First-principles data

Gd3ScO6 in Cmc21 | r²SCAN | shear elastic modulus: 61 GPa | tensile modulus: 160 GPa
Eu2Cu3Ag6In8 in R-3m, no. 166 | PBEsol, Reuss's bound at 300 K | B_R (300 K, PBEsol): 74.5 GPa